glassy InGaZnO₄, O atom (bonded to 1 In and 2 Ga; 2.63 Å from the defect) at an O vacancy (charge +2; the missing O was bonded to 2 Ga and 1 Zn; nearest metals Zn at 1.6 Å, Ga at 2.3 Å, Ga at 2.3 Å, Ga at 2.6 Å and Ga at 3.2 Å) | LAK on r²SCAN geometries (remark: such values missed their lab check; a learned potential made the glass) | C_Q(¹⁷O): 4.26 MHz